Relaxed structures from a DFT study of interstitial Na at the Si core of the 90° Shockley partial in SiC (F-43m)

They can include metastable forms and reference structures, such as a clean host or a free molecule. Learned potentials proposed many of the starting structures, and made any amorphous part.

The defect in the dipole's cell (C288NaSi288, charge +3), relaxed in r2SCAN:
577
Lattice="15.0888 -15.1411 0.0158 16.9147 15.1411 -0.0209 0 0 12.3218" pbc="T T T"
C 12.054 -10.414 0.011
Si 13.833 -9.776 0.009
C 8.444 -7.884 0.018
C 13.824 -7.881 0.01
C 19.138 -7.868 0.007
Si 15.608 -7.251 0.008
Si 20.907 -7.25 0.007
Si 10.242 -7.249 0.008
C 15.646 -5.362 0.01
C 20.929 -5.382 0.012
Si 22.701 -4.782 0.026
Si 6.596 -4.715 0.012
Si 12.095 -4.72 0.009
Si 17.435 -4.732 0.008
C 22.753 -2.9 0.027
C 27.841 -2.915 0.007
C 6.508 -2.797 0.011
C 12.199 -2.821 0.009
C 17.541 -2.844 0.005
Si 14.047 -2.197 0.009
C 14.293 -0.311 0.013
Si 16.104 0.327 -0.002
C 16.283 2.213 0.002
C 27.267 2.158 0.005
C 11.093 2.364 -0.006
Si 18.089 2.843 -0.002
Si 29.038 2.83 -0.008
Si 12.85 2.916 0.001
C 18.156 4.733 0.003
C 23.551 4.68 0.029
C 12.874 4.774 0.009
Si 19.953 5.349 0.006
Si 25.352 5.324 0.005
Si 14.639 5.385 0.005
C 9.34 7.249 0
C 19.965 7.249 0.003
C 14.635 7.258 0.008
Si 11.106 7.861 0.022
Si 16.399 7.885 0
Si 21.754 7.874 0.007
C 11.08 9.718 0.049
C 16.354 9.771 -0.005
C 21.725 9.785 -0.004
Si 12.824 10.358 0.006
Si 18.112 10.397 -0.012
Si 10.992 0.521 0.114
Si 23.546 2.753 0.066
Si 24.522 -2.322 0.171
C 25.057 -0.499 0.606
Si 8.929 0.621 1.071
C 26.589 -0.492 1.316
C 13.05 -12.934 1.545
Si 14.803 -12.29 1.545
C 14.737 -10.404 1.548
C 20.031 -10.364 1.534
Si 16.499 -9.763 1.545
C 16.491 -7.882 1.548
C 21.778 -7.888 1.547
Si 18.26 -7.245 1.547
C 18.293 -5.368 1.548
C 7.548 -5.305 1.548
Si 20.069 -4.751 1.55
Si 9.367 -4.682 1.518
C 3.73 -2.864 1.544
C 20.151 -2.869 1.544
C 9.414 -2.72 1.474
Si 5.454 -2.286 1.537
Si 11.361 -2.155 1.535
Si 16.706 -2.203 1.544
C 22.173 -0.382 1.491
C 5.208 -0.284 1.536
C 16.941 -0.317 1.53
Si 18.77 0.312 1.501
Si 30.16 0.314 1.508
Si 3.362 0.356 1.509
C 3.249 2.237 1.522
C 13.654 2.225 1.547
C 18.965 2.199 1.531
C 8.475 2.354 1.459
Si 20.8 2.801 1.535
Si 4.966 2.929 1.481
Si 15.44 2.855 1.545
Si 10.236 2.988 1.525
C 15.497 4.738 1.546
C 20.848 4.707 1.544
C 26.245 4.665 1.54
C 10.229 4.816 1.542
Si 6.7 5.404 1.514
Si 12.003 5.399 1.547
Si 17.278 5.365 1.543
C 22.667 7.247 1.55
C 17.285 7.253 1.542
Si 13.75 7.88 1.549
Si 19.061 7.872 1.541
C 19.018 9.766 1.535
Si 15.456 10.395 1.536
Si 20.786 10.377 1.533
C 15.362 12.28 1.523
Si 17.092 12.928 1.518
C 16.882 14.822 1.511
Si 11.13 -9.808 1.553
C 11.131 -7.886 1.551
Si 12.931 -7.256 1.551
Si 23.547 -7.287 1.554
Si 7.545 -7.248 1.559
C 12.968 -5.351 1.554
C 23.541 -5.444 1.563
Si 25.29 -4.834 1.627
Si 14.777 -4.73 1.551
C 14.884 -2.835 1.553
Si 21.926 -2.271 1.556
Si 26.962 -2.328 1.555
C 11.746 -0.292 1.6
Si 13.519 0.34 1.571
Si 26.267 2.724 1.552
Si 22.656 5.32 1.568
C 11.991 7.252 1.56
C 13.71 9.752 1.55
C 25.261 -2.993 1.717
C 24.386 2.107 1.657
Na 7.26 -0.874 1.892
Si 23.921 0.232 1.87
C 29.275 -0.336 3.009
C 9.05 -0.246 2.992
Si 21.345 0.268 3.021
Si 27.395 0.265 2.962
Si 7.612 2.924 3.013
C 15.712 -12.923 3.085
Si 17.447 -12.268 3.084
C 12.051 -10.422 3.089
C 17.394 -10.396 3.086
Si 13.83 -9.78 3.088
Si 19.143 -9.749 3.082
C 8.443 -7.888 3.098
C 13.824 -7.885 3.089
C 19.133 -7.886 3.086
Si 15.607 -7.253 3.088
Si 20.896 -7.269 3.085
Si 10.238 -7.244 3.088
C 15.647 -5.364 3.089
C 20.904 -5.417 3.089
C 10.259 -5.304 3.081
Si 22.67 -4.842 3.096
Si 6.641 -4.684 3.095
Si 12.089 -4.711 3.094
Si 17.435 -4.733 3.087
C 22.676 -3.019 3.092
C 27.844 -2.902 3.103
C 12.173 -2.804 3.106
C 17.538 -2.847 3.085
C 6.605 -2.731 3.091
Si 2.832 -2.214 3.095
Si 8.718 -2.203 3.128
Si 14.044 -2.191 3.097
Si 19.331 -2.222 3.081
C 2.614 -0.308 3.078
C 14.305 -0.306 3.116
C 19.55 -0.335 3.06
Si 0.792 0.33 3.067
Si 16.121 0.328 3.089
Si 10.91 0.388 3.106
Si 5.583 0.574 3.102
C 16.291 2.213 3.082
C 21.662 2.156 3.098
C 27.243 2.164 3.065
C 5.833 2.336 3.057
C 11.024 2.261 3.069
Si 18.096 2.841 3.077
Si 29.027 2.82 3.059
Si 12.817 2.873 3.082
C 12.851 4.745 3.088
C 18.161 4.733 3.081
C 23.547 4.679 3.13
C 7.582 4.771 3.056
Si 25.352 5.32 3.088
Si 9.347 5.409 3.078
Si 14.629 5.37 3.086
Si 19.958 5.35 3.084
C 14.629 7.248 3.088
C 9.335 7.253 3.087
C 19.973 7.257 3.081
Si 11.108 7.854 3.105
Si 16.395 7.881 3.083
Si 21.766 7.884 3.086
C 11.088 9.701 3.132
C 16.353 9.769 3.078
C 21.75 9.812 3.073
Si 12.824 10.361 3.096
Si 18.112 10.396 3.075
C 18.008 12.293 3.065
Si 14.457 12.917 3.055
Si 23.535 2.753 3.187
Si 24.356 -2.346 3.269
C 23.844 -0.513 3.733
C 22.307 -0.502 4.407
C 26.732 -0.38 4.547
Si 8.474 0.53 4.543
C 13.037 -12.937 4.621
Si 14.799 -12.294 4.625
C 14.734 -10.407 4.628
C 20.035 -10.36 4.628
Si 11.148 -9.786 4.631
Si 16.497 -9.766 4.628
C 11.141 -7.875 4.628
C 16.489 -7.885 4.628
C 21.78 -7.882 4.625
Si 7.544 -7.251 4.641
Si 12.936 -7.251 4.629
Si 23.548 -7.275 4.643
Si 18.257 -7.249 4.626
C 12.974 -5.351 4.629
C 18.288 -5.375 4.628
C 23.543 -5.427 4.648
C 7.552 -5.311 4.639
Si 20.062 -4.764 4.627
Si 9.376 -4.709 4.649
Si 14.781 -4.73 4.63
C 20.137 -2.893 4.624
C 3.809 -2.827 4.619
C 14.892 -2.839 4.631
Si 21.908 -2.327 4.614
Si 26.956 -2.27 4.633
Si 5.586 -2.198 4.62
Si 16.709 -2.203 4.626
C 5.276 -0.288 4.635
C 16.944 -0.318 4.626
Si 18.751 0.316 4.607
Si 30.14 0.312 4.568
Si 3.385 0.361 4.632
C 3.262 2.239 4.611
C 13.645 2.229 4.627
C 18.953 2.205 4.62
C 8.454 2.323 4.589
Si 20.781 2.817 4.624
Si 26.338 2.804 4.638
Si 4.977 2.935 4.644
Si 10.237 2.945 4.614
Si 15.439 2.854 4.622
C 15.498 4.739 4.625
C 20.842 4.718 4.629
C 26.28 4.71 4.623
C 10.22 4.785 4.617
Si 6.704 5.408 4.602
Si 11.998 5.387 4.632
Si 17.281 5.366 4.622
C 11.988 7.243 4.642
C 17.29 7.257 4.622
C 22.664 7.254 4.632
Si 13.75 7.873 4.63
Si 19.069 7.881 4.621
C 13.714 9.745 4.63
C 19.035 9.781 4.613
Si 15.457 10.397 4.617
Si 20.809 10.407 4.614
C 15.363 12.287 4.603
Si 17.096 12.93 4.603
C 16.885 14.825 4.58
Si 25.3 -4.822 4.687
C 25.276 -2.973 4.742
C 9.449 -2.767 4.695
Si 11.344 -2.162 4.674
C 11.595 -0.266 4.693
Si 13.472 0.351 4.654
C 24.558 2.141 4.742
Si 22.649 5.332 4.651
Si 24.986 0.259 4.955
C 7.82 -0.304 6.039
Si 8.329 -2.177 6.146
C 19.638 -0.338 6.106
C 29.358 -0.338 6.123
Si 21.518 0.259 6.051
Si 27.562 0.264 6.081
C 21.693 2.157 6.14
C 5.883 2.266 6.146
Si 7.591 2.962 6.141
C 7.583 4.799 6.139
C 18.032 12.302 6.143
Si 14.463 12.909 6.143
C 15.712 -12.924 6.163
Si 17.45 -12.273 6.175
C 12.054 -10.414 6.172
C 17.396 -10.394 6.166
Si 13.833 -9.776 6.171
Si 19.144 -9.732 6.167
C 8.445 -7.886 6.182
C 13.824 -7.882 6.171
C 19.138 -7.868 6.165
Si 10.245 -7.257 6.174
Si 15.608 -7.251 6.17
Si 20.907 -7.248 6.166
C 15.647 -5.362 6.171
C 20.928 -5.38 6.17
C 10.28 -5.342 6.17
Si 22.7 -4.782 6.187
Si 6.6 -4.715 6.177
Si 12.1 -4.724 6.173
Si 17.436 -4.732 6.168
C 22.752 -2.9 6.187
C 27.842 -2.915 6.169
C 6.53 -2.809 6.169
C 12.212 -2.824 6.179
C 17.542 -2.844 6.166
Si 2.874 -2.208 6.17
Si 14.054 -2.197 6.174
Si 19.343 -2.219 6.157
C 2.647 -0.312 6.175
C 14.301 -0.312 6.172
Si 0.803 0.329 6.152
Si 16.108 0.327 6.158
Si 6.063 0.389 6.186
C 16.284 2.214 6.163
C 27.268 2.158 6.166
C 11.083 2.36 6.163
Si 18.09 2.844 6.159
Si 23.546 2.753 6.228
Si 29.039 2.83 6.153
Si 12.845 2.913 6.17
C 18.157 4.735 6.164
C 23.551 4.68 6.191
C 12.872 4.772 6.171
Si 25.352 5.323 6.168
Si 9.351 5.405 6.16
Si 14.639 5.386 6.168
Si 19.954 5.352 6.168
C 9.341 7.249 6.164
C 14.638 7.26 6.169
C 19.968 7.253 6.164
Si 11.107 7.861 6.185
Si 16.403 7.89 6.163
Si 21.755 7.878 6.169
C 11.08 9.719 6.211
C 16.363 9.778 6.157
C 21.731 9.788 6.157
Si 12.825 10.359 6.169
Si 18.124 10.407 6.154
Si 24.521 -2.321 6.332
Si 10.943 0.522 6.289
C 25.056 -0.498 6.767
Si 8.815 0.518 7.386
C 26.588 -0.492 7.476
C 9.416 -2.742 7.634
C 8.459 2.323 7.645
C 13.053 -12.934 7.704
Si 14.808 -12.291 7.708
C 14.738 -10.404 7.708
C 20.032 -10.361 7.692
Si 11.13 -9.809 7.715
Si 16.501 -9.765 7.709
C 11.133 -7.891 7.715
C 16.492 -7.882 7.708
C 21.777 -7.876 7.704
Si 12.932 -7.257 7.714
Si 23.547 -7.283 7.717
Si 7.545 -7.243 7.723
Si 18.261 -7.245 7.708
C 12.97 -5.353 7.717
C 18.294 -5.367 7.708
C 23.542 -5.441 7.723
C 7.551 -5.3 7.713
Si 9.371 -4.681 7.684
Si 14.779 -4.73 7.713
Si 20.069 -4.75 7.71
C 20.151 -2.868 7.704
C 3.826 -2.814 7.713
C 14.887 -2.836 7.717
Si 21.926 -2.27 7.717
Si 26.961 -2.327 7.716
Si 5.605 -2.15 7.728
Si 11.348 -2.156 7.698
Si 16.708 -2.203 7.706
C 22.173 -0.382 7.653
C 16.942 -0.317 7.692
Si 13.512 0.338 7.721
Si 18.771 0.312 7.663
Si 30.168 0.314 7.664
Si 3.478 0.352 7.72
C 3.263 2.233 7.688
C 13.654 2.224 7.707
C 18.966 2.2 7.692
Si 26.267 2.725 7.713
Si 20.801 2.803 7.696
Si 4.976 2.92 7.684
Si 15.439 2.856 7.706
Si 10.217 2.965 7.7
C 15.499 4.74 7.707
C 20.849 4.709 7.705
C 26.245 4.665 7.702
C 10.224 4.803 7.707
Si 22.656 5.323 7.73
Si 6.696 5.418 7.678
Si 11.998 5.392 7.712
Si 17.281 5.37 7.704
C 11.99 7.249 7.721
C 17.292 7.261 7.703
C 22.668 7.251 7.712
Si 13.751 7.879 7.711
Si 19.072 7.888 7.702
C 13.713 9.753 7.711
C 19.041 9.788 7.696
Si 15.46 10.397 7.698
Si 20.818 10.423 7.697
C 15.369 12.283 7.682
Si 17.103 12.929 7.68
C 16.894 14.822 7.665
Si 25.291 -4.832 7.789
C 5.337 -0.256 7.753
C 11.747 -0.293 7.75
C 24.386 2.107 7.818
C 25.261 -2.992 7.877
Si 23.921 0.232 8.032
C 9.113 -0.279 9.078
Si 27.396 0.265 9.12
C 15.713 -12.924 9.244
Si 17.454 -12.277 9.247
C 17.394 -10.399 9.246
Si 13.831 -9.781 9.248
Si 19.144 -9.748 9.242
C 19.132 -7.884 9.246
Si 15.608 -7.253 9.249
Si 20.895 -7.264 9.246
C 20.904 -5.413 9.25
C 10.26 -5.307 9.242
Si 17.436 -4.733 9.249
C 17.539 -2.847 9.247
Si 2.855 -2.202 9.24
Si 19.331 -2.222 9.243
Si 8.6 -2.112 9.194
C 2.616 -0.308 9.228
C 19.549 -0.335 9.221
C 29.276 -0.335 9.164
Si 0.81 0.327 9.22
Si 16.117 0.328 9.248
Si 21.345 0.269 9.183
C 11.024 2.243 9.229
C 16.292 2.214 9.242
C 27.243 2.164 9.224
C 5.828 2.357 9.226
Si 18.096 2.842 9.237
Si 29.028 2.819 9.219
Si 12.806 2.865 9.243
Si 7.58 2.968 9.188
C 12.851 4.74 9.249
C 18.163 4.736 9.241
C 7.582 4.811 9.21
Si 25.352 5.322 9.249
Si 9.347 5.414 9.241
Si 14.627 5.369 9.246
Si 19.96 5.355 9.245
C 14.63 7.247 9.248
C 9.339 7.259 9.248
C 19.978 7.264 9.242
Si 16.397 7.883 9.243
Si 21.771 7.897 9.247
C 16.358 9.771 9.238
C 21.762 9.829 9.237
Si 18.119 10.403 9.233
C 18.021 12.295 9.221
Si 14.457 12.917 9.213
C 12.051 -10.422 9.251
C 8.443 -7.885 9.26
C 13.825 -7.886 9.251
Si 10.239 -7.242 9.251
C 15.648 -5.365 9.251
Si 22.67 -4.84 9.256
Si 12.086 -4.709 9.255
Si 6.649 -4.649 9.256
C 22.676 -3.017 9.253
C 27.844 -2.902 9.262
C 12.169 -2.803 9.264
C 6.646 -2.665 9.253
Si 14.037 -2.191 9.257
C 14.298 -0.307 9.272
Si 10.885 0.359 9.263
C 21.662 2.156 9.259
Si 23.535 2.754 9.348
C 23.548 4.68 9.291
Si 11.109 7.856 9.266
C 11.089 9.703 9.292
Si 12.824 10.362 9.256
Si 24.356 -2.345 9.43
Si 6.011 0.509 9.355
C 23.844 -0.513 9.894
Si 8.106 0.529 10.403
C 22.307 -0.501 10.569
C 26.733 -0.379 10.707
Si 30.138 0.311 10.723
C 8.446 2.329 10.717
C 16.874 14.822 10.727
C 13.035 -12.938 10.78
Si 14.797 -12.296 10.781
C 14.733 -10.407 10.789
C 20.029 -10.357 10.79
Si 11.149 -9.784 10.792
Si 16.497 -9.767 10.785
C 11.141 -7.873 10.789
C 16.489 -7.885 10.789
C 21.778 -7.874 10.786
Si 23.548 -7.273 10.802
Si 7.543 -7.244 10.8
Si 12.936 -7.25 10.79
Si 18.258 -7.249 10.787
C 18.289 -5.375 10.79
C 23.544 -5.425 10.809
C 7.549 -5.3 10.797
C 12.973 -5.35 10.79
Si 20.063 -4.764 10.789
Si 25.3 -4.821 10.847
Si 9.367 -4.682 10.79
Si 14.78 -4.729 10.79
C 20.138 -2.893 10.786
C 3.798 -2.833 10.779
C 14.888 -2.839 10.791
C 9.411 -2.741 10.784
Si 21.909 -2.327 10.776
Si 26.956 -2.27 10.792
Si 5.559 -2.15 10.774
Si 11.315 -2.157 10.818
Si 16.706 -2.203 10.787
C 5.147 -0.281 10.805
C 16.939 -0.317 10.786
Si 3.395 0.341 10.779
Si 13.465 0.348 10.808
Si 18.748 0.316 10.767
C 3.251 2.232 10.775
C 13.648 2.226 10.785
C 18.953 2.205 10.781
Si 20.781 2.817 10.784
Si 26.338 2.804 10.798
Si 4.967 2.927 10.765
Si 10.207 2.919 10.76
Si 15.438 2.853 10.781
C 15.498 4.737 10.785
C 20.842 4.719 10.789
C 26.28 4.71 10.784
C 10.219 4.775 10.775
Si 22.649 5.334 10.811
Si 6.697 5.417 10.757
Si 11.992 5.381 10.79
Si 17.281 5.365 10.782
C 11.987 7.24 10.802
C 17.29 7.256 10.782
C 22.665 7.257 10.792
Si 13.749 7.871 10.79
Si 19.069 7.881 10.781
C 13.712 9.743 10.789
C 19.033 9.778 10.774
Si 15.455 10.395 10.775
Si 20.807 10.412 10.772
C 15.359 12.285 10.758
Si 17.09 12.928 10.752
C 25.276 -2.972 10.902
C 11.597 -0.27 10.853
C 24.559 2.141 10.903
Si 24.987 0.259 11.115
C 7.836 -0.255 12.132
Si 8.342 -2.163 12.225
Si 21.518 0.259 12.211
Si 27.562 0.264 12.241
C 15.701 -12.925 12.324
Si 17.439 -12.27 12.316
C 17.392 -10.392 12.327
Si 19.141 -9.732 12.32
C 10.272 -5.326 12.321
Si 2.827 -2.212 12.304
Si 19.342 -2.22 12.318
C 2.575 -0.319 12.312
C 19.637 -0.338 12.267
C 29.358 -0.339 12.283
Si 0.771 0.325 12.304
Si 5.999 0.398 12.269
C 21.693 2.157 12.301
C 5.873 2.271 12.296
Si 7.59 2.962 12.253
C 7.579 4.801 12.292
Si 9.349 5.404 12.309
C 18.004 12.29 12.297
Si 14.462 12.908 12.301
